Calculated properties

scalar-relativistic PBE0 run on zinc–palladium neutral-atom pair in isolation, lowest-energy state found, zero impact parameter, as a function of c.m. collision energy (remark: not checked against measurements) finished: closest-approach distance at 1000 eV = 0.615 Å, closest-approach distance at 3000 eV = 0.445 Å
scalar-relativistic LDA run on rubidium–ruthenium neutral-atom pair in isolation, lowest-energy state found, zero impact parameter, as a function of c.m. collision energy (remark: not checked against measurements) finished: closest-approach distance at 1000 eV = 0.653 Å, closest-approach distance at 3000 eV = 0.4663 Å